Computed values

compound	space group	case	functional	remark	result
RhSeSO8	Cm	-	r2SCAN+D3(BJ)	doubtful: it relaxed to a cell whose proportions differ from the given one's by over 8%	cell volume per atom 13.3 Å³/atom
TaZrPb₂O₆	Fm3̄m	-	HSE06	-	calculated band gap E_g 0.00 eV
SrScAgTe3	C2/m	-	MACE-MPA-0+D3(BJ) (machine-learned potential)	-	bulk modulus B 42 GPa
AsNi2GaO6	R3	on the lattice of SbNi2GaO6	r²SCAN	-	Debye temperature derived from elastic moduli 446.6 K
Au₅Cr₂Si	Pbam	-	PBEsol+DMFT	not the ground state	highest long-lived on-site d-electron moment in the paramagnetic (PM) phase 4.201 μ_B; largest instantaneous d-electron local moment 4.306 μ_B
Fe₅ZrB₂	Immm	spins ferromagnetic	PBEsol	-	cell volume per atom 10.7 Å³/atom
HfSTe	F4̄3m	-	vdW-DF-cx	-	cell volume per atom 26.8 Å³/atom
nickeline (NiAs)	-	+3% biaxial strain in the (10-10) plane, other dimensions held	r²SCAN	-	lowest ω_opt(Γ) (< 0 if imaginary) 91.69 cm^-1
SnHg2Cd3Se6	C2	-	r²SCAN	-	density of states within about 0.4 eV of the Fermi energy 0.141 states/eV per atom
Sn₂IrMg	Cmcm	+1.5% uniaxial strain along [001]	r²SCAN	-	longest Ir–neighbour distance in the first coordination sphere 2.919 Å; mean transverse strain ε_trans -0.463 %
InSe	-	nanosheet, +1.6% uniaxial strain along a shortest lattice vector	PBEsol	doubtful	hole effective mass (harmonic mean over directions) 4.348 m0
IrKO₂	P3̄m1	-	Hartree-Fock+SOC	-	lowest ω_opt(Γ) (< 0 if imaginary) 81.21 cm^-1
CsKLaBiTe4	P2/m	-	r2SCAN+D3(BJ)	doubtful	electron effective mass 0.26 m0
AlPdNi₂	P4/mmm	-	LDA	doubtful: it includes the strain energy of another functional's geometry	heat of formation -0.49 eV per atom
Cu₂CaO₃	Pmmn	-1.5% uniaxial strain along [100]	PBEsol	-	cell volume per atom 12.1 Å³/atom
NiCuPt₁₀	P2/m	-	HSE06	-	heat of formation -0.11 eV per atom